otherwise clean Si₀.₅Ge₀.₅(001)-(2×1) strained to the Si lattice constant (−2.0%), reaction SnH3* → SnH2* + H* (decomposition of an adsorbed fragment; the group's H moves to a surface Si atom that is three or more bonds from its site, and its Sn atom bonds to a surface Si atom that is two bonds from its site) at the two atoms of one dimer (Si-SnH3 and Si-H), 2.36 nm² cell
functional: r²SCAN+rVV10
remark: a state with two lone dangling bonds may have a lower, spin-polarized form; one random arrangement of the alloy
H-Si internuclear distance across the new bond in the optimized product structure: 1.49 Å
Sn-Si internuclear distance across the new bond in the optimized product structure: 2.64 Å